transition-state theory on r2SCAN+rVV10 run on bare Ru(0001) slab, (cyclopentadienyl)tris(dimethylamido)hafnium adsorbed on a full inhibitor layer of 1-octanethiol (bound by OctSH → C8H17S* + ½ H2; 5.7 per nm²), less one molecule per cell,, 1.57 nm² cell, gas at 10 Pa (remark: not checked against measurements; the reference layer relaxed to a lower form; with estimated vibrations) finished: log10 θ_eq of the intact molecule at 250 °C, neglecting reactions = -10.4
transition-state theory on rev-vdW-DF2//r2SCAN+rVV10 run on amorphous HfO2 surface bearing 6.7 OH groups per nm², reaction HfCl4 → HfCl3* + Cl* at a full inhibitor layer of benzoic acid (bound by PhCOOH + OH* → C7H5O2* + H2O; 5.0 per nm²), less one molecule per cell,, 1.19 nm² cell, gas at 10 Pa (remark: not checked against measurements; from a constrained structure, not a true saddle; one patch of a glass that a learned potential made; the product can fall back, so it assumes a further step that takes 1 s; the top may be a constrained point on the way into the layer; with estimated vibrations) finished: log10(r_net / s⁻¹) per site at 150 °C, competing reactions neglected = -11.7, log10(r_net / s⁻¹) per site at 250 °C, competing reactions neglected = -12.0, log10(r_net / s⁻¹) per site at 350 °C, competing reactions neglected = -12.2
r2SCAN+rVV10 run on bare W(110) slab, trimethylaluminium adsorbed on a full inhibitor layer of aniline (bound by aniline → C6H6N* + ½ H2; 2.7 per nm²), less one molecule per cell,, 1.48 nm² cell (remark: not checked against measurements) finished: E_ads of the molecule (negative = bound) = -2.08 eV
transition-state theory on rev-vdW-DF2//r2SCAN+rVV10 run on bare Mo(110) slab, MoCl5 adsorbed on a full inhibitor layer of FC6H4NH2 (bound by FC6H4NH2 → C6H5NF* + ½ H2; 2.6 per nm²), less one molecule per cell,, 1.54 nm² cell, gas at 10 Pa (remark: not checked against measurements; its electronic state is in doubt; with estimated vibrations) finished: log10 θ_eq of the intact molecule at 400 °C, neglecting reactions = 0.0